First-principles data

compound; case; functional; remark; result
amorphous gallium-zinc oxide (1:2 Ga:Zn); "H atom (neighbours Zn at 1.73 Å (which has 4 O), Zn at 1.92 Å (4 O); nearest O at 2.49 and 2.51 Å) with the most spin in its sphere at interstitial H (charge 0; as H on metal; nearest metals Zn at 1.7 Å, Zn at 1.9 Å, Zn at 2.9 Å, Zn at 3.0 Å and Ga at 3.1 Å)"; r2SCAN; "a learned potential made the glass; this form is never the stable one in HSE06"; "isotropic ¹H hyperfine coupling 669 MHz; principal ¹H hyperfine value (smallest in size) 668 MHz; principal ¹H hyperfine value (middle in size) 669 MHz; principal ¹H hyperfine value (largest in size) 670 MHz"
β-Si₃N₄(0001) with surface group densities of 6.0 nm⁻² (OH) and 6.0 nm⁻² (NH); reaction O-H* + Ru(tmm)(CO)3 → O-Ru(CO)3(tmm·H)* (Ru(tmm)(CO)3 = tricarbonyl(trimethylenemethane)ruthenium), lateral cell area: 1.50 nm²; rev-vdW-DF2//r2SCAN+rVV10; "r2SCAN+rVV10 missed its lab check on barriers; a lower path may exist; the slab has a lower form"; "activation barrier (from the adsorbed state) 1.36 eV; transition-state energy (relative to the separated reactants) 0.86 eV"
cyclo[CCHCHCHCHCH] adsorbed on Si-terminated tetragonal MoSi2(112) precovered with 16.9 Si per nm²; simulation cell of 1.24 nm² in the surface plane; RPBE//rev-vdW-DF2; "the same calculation in rev-vdW-DF2 missed its lab check on clean surfaces; the surface itself rearranges; the layer rearranges into a lower form than its reference; the layer has a lower arrangement that the search missed"; "formation energy (against CH4(g) and H2(g)) 7.01 eV; change in adsorption energy from the clean surface (positive if weaker) 0.14 eV"
acetone adsorbed on α-cristobalite SiO2(101) with 4.9 single silanols per nm²; undissociated, 0.61 molecules/nm²; RPBE-D3//r2SCAN+rVV10; the same calculation in r2SCAN+rVV10 missed its lab check; adsorption energy (negative if bound) -0.69 eV